DFT results

[DFT (r2SCAN)] orthorhombic YHfGa3 [Cmcm]: g(E_F) = 0.37 per eV per atom
[r²SCAN+rVV10] CsPaAs2 [R-3m]: 5p orbital population per Cs atom (occupied states) = 5.9, centre of gravity of the occupied Cs 5p states with respect to the top of the valence band = -8.82 eV, 6d orbital population per Pa atom (occupied states) = 2.9, 5f orbital population per Pa atom (occupied states) = 1.6, centre of gravity of the occupied Pa 5f states with respect to the top of the valence band = -0.51 eV, 4s orbital population per As atom (occupied states) = 1.5
[DFT (r2SCAN)] MgH2Se2O8 [P21/c]: E(VB) − E(VB−1) = 0.00 eV
[r²SCAN shifted to the HSE06 gap] LaTa2O5N [Pc]: long-wavelength index of refraction = 2.28, optical permittivity ε_opt = 5.20, n(589 nm) = 2.36, zero-frequency electronic birefringence Δn(0) = 0.176, birefringence at 589 nm = 0.220, Abbe number (ν_d) = 20
[r²SCAN shifted to the HSE06 gap] SmO(OH) [P21/m] (remark: 4f levels left out): direct absorption edge (α = 1 μm⁻¹) = 5.99 eV, calculated blueshift of the absorption onset from the bandgap = 0.51 eV, direct absorption edge (α = 10 μm⁻¹) = 6.30 eV, direct contribution to the absorption coefficient at 589 nm = 0.00 per μm, ideal solar cell efficiency for a 0.5 μm thick absorber with direct absorption only = 0.0 %
[r²SCAN+rVV10] monoclinic Rb2SrZrSe4 [P2/m]: cell volume per atom = 31 Å³ per atom
[r²SCAN+rVV10] BaLaAuSe3 [Cmcm]: average Bader volume per Ba atom = 27.0 Å^3, average Bader volume per La atom = 21.2 Å^3, average Bader volume per Au atom = 24.4 Å^3, average Bader volume per Se atom = 32.2 Å^3
[hybrid DFT (HSE06)] rhombohedral NbW2Se2S4 [R3m]: calculated band gap = 0.1 eV
[r²SCAN+U] monoclinic InUCl4 [C2/c]: electron effective mass m* = 4.30 m0
[DFT (r2SCAN)] triclinic Mg4IrSn [P-1]: 5d orbital population per Ir atom (occupied states) = 8.6, occupied Ir 5d band center relative to the Fermi level = -2.62 eV, 5s orbital population per Sn atom (occupied states) = 1.8, occupied Sn 5s band center relative to the Fermi level = -7.44 eV, 5p orbital population per Sn atom (occupied states) = 4.2, occupied Sn 5p band center relative to the Fermi level = -2.41 eV
[DFT (r2SCAN)] monoclinic Ca2(O2)F2 [C2/m]: mean Bader effective charge Q_B of Ca = 1.64 e, mean Bader effective charge Q_B of O = -0.79 e, mean Bader effective charge Q_B of F = -0.85 e
[r²SCAN+rVV10] β-HgS [F-43m]: elastic shear modulus = 13.0 GPa, Young's modulus = 36.6 GPa, Poisson's ratio (μ) = 0.40, density ρ = 7.54 g/cc, bulk modulus under hydrostatic loading = 61.8 GPa, universal anisotropy index A^U = 1.7; vs measured: density = 7.712 g/cm³ (metacinnabar, X-ray); HgS (cinnabar): bulk modulus = 19.4 GPa (isothermal, powder XRD)